When Fe4CoPt2Ni [Cm] is calculated with PBEsol, the magnetic moment per atom is 1.70 Bohr magnetons per atom.

When L10 MnGa [P4/mmm] (+1.5% biaxial strain in the (001) plane, other dimensions held) is calculated with PBEsol, the magnetic moment per atom is 1.22 Bohr magnetons per atom.

When KFe2As2 [I4/mmm] is calculated with PBE, the magnetic moment per atom is 0.34 Bohr magnetons per atom.

When Mn2NiAuSb2 [R3m] (-0.5% biaxial strain parallel to (0001)) is calculated with PBE, the magnetic moment per atom is 1.49 Bohr magnetons per atom.

When a sheet of VSSe (on the lattice of MoSSe) is calculated with LDA, the magnetic moment per atom is 0.14 Bohr magnetons per atom.

When MnZnS2 [Cm] ((001) biaxial strain, ε∥ = +1.5%, ε⊥ = 0) is calculated with PBEsol, the magnetic moment per atom is 0.00 Bohr magnetons per atom.

When VSe2 [R3m] is calculated with LDA, the magnetic moment per atom is 0.12 Bohr magnetons per atom.

When WTi2VO8 [C222] (+3.6% strain along [010], no Poisson relaxation) is calculated with PBE, the magnetic moment per atom is 0.23 Bohr magnetons per atom.

When Mn2PCl [R3m] is calculated with r2SCAN, the magnetic moment per atom is 0.00 Bohr magnetons per atom.

When MnSe [I-4m2] (+2% biaxial strain parallel to (110)) is calculated with PBEsol, the magnetic moment per atom is 0.00 Bohr magnetons per atom.

When Ba2HfRuO6 [P4/mmm] (-1.6% biaxial strain parallel to (001)) is calculated with PBEsol (remark: not the ground state), the magnetic moment per atom is 0.11 Bohr magnetons per atom.

When La2FeAlO6 [R-3] (-1.5% biaxial strain parallel to (0001)) is calculated with PBEsol (remark: doubtful), the magnetic moment per atom is 0.10 Bohr magnetons per atom.

When VMoN2 [P4/mmm] is calculated with PBE, the magnetic moment per atom is 0.10 Bohr magnetons per atom.

When Sb2Sr2ZnFe2O8 [I4/mmm] is calculated with r²SCAN+rVV10, the magnetic moment per atom is 0.45 Bohr magnetons per atom.

We ran PBE on CsTiCl3 [P63/mmc] (-1.5% biaxial strain in the (0001) plane, other dimensions held) (remark: doubtful: the k-mesh, or the interpolation on it, may be too coarse) and found that its magnetic moment per atom is 0.23 Bohr magnetons per atom.

We ran PBE on La3Ni3P7 [Amm2] and found that its magnetic moment per atom is 0.00 Bohr magnetons per atom.

We ran rSCAN on K3CoF6 [Fm-3m] (+1.5% biaxial strain in the (001) plane) and found that its magnetic moment per atom is 0.40 Bohr magnetons per atom.

When CdCo2O3 [P21/m] is calculated with PBE+U, the magnetic moment per atom is 0.00 Bohr magnetons per atom.

We ran revPBE on L12 PtNi3 [Pm-3m] and found that its magnetic moment per atom is 0.64 Bohr magnetons per atom. When PtNi3 (Pm-3m) is measured, the saturation moment per atom is 0.38 μB (Cu3Au type (L1_2), ordered, annealed, ordered; extrapolated to 0 K).

When CoPt2NiAl4 [I4mm] (+2% biaxial strain parallel to (001)) is calculated with LDA, the magnetic moment per atom is 0.03 Bohr magnetons per atom.

When Sr3ZrTiRuO9 [P3m1] (uniaxial [0001] strain of -0.8%) is calculated with HSE06, the magnetic moment per atom is 0.13 Bohr magnetons per atom.

When PbVO3 [P4mm] is calculated with rev-vdW-DF2, the magnetic moment per atom is 0.00 Bohr magnetons per atom.

When Li3FeN2 [Ibam] ([001], [100] shear strain component = +1.8%) is calculated with RPBE, the magnetic moment per atom is 0.17 Bohr magnetons per atom.

When LaTiAl2O6 [P4/mmm] is calculated with optB88-vdW, the magnetic moment per atom is 0.10 Bohr magnetons per atom.

We ran PBE on Mn3PdN [P-4m2] (same cell size and shape as Mn3AgN) and found that its magnetic moment per atom is 0.00 Bohr magnetons per atom.

We ran PBE+U on KNaMnF5 [C2/m] and found that its magnetic moment per atom is 0.50 Bohr magnetons per atom.

When MnS [Cmc2_1] is calculated with HSE03, the magnetic moment per atom is 0.00 Bohr magnetons per atom.

We ran r2SCAN on Ni (uniaxial [110] strain of -0.75%) and found that its magnetic moment per atom is 0.70 Bohr magnetons per atom. Experiment gives unstrained Ni (Fm-3m) a saturation moment per atom of 0.6 μB (bulk value).

When Fe2Ni [P-3m1] is calculated with PBEsol, the magnetic moment per atom is 1.88 Bohr magnetons per atom.

We ran RPBE on Mn2Fe2PtNi5 [P4mm] (uniaxial [001] strain of -1%) and found that its magnetic moment per atom is 1.62 Bohr magnetons per atom.

We ran PBEsol on TiAlO3 [R3c] and found that its magnetic moment per atom is 0.20 Bohr magnetons per atom.

We ran LDA+U on ilmenite-type MnGeO3 [R-3] and found that its magnetic moment per atom is 0.00 Bohr magnetons per atom.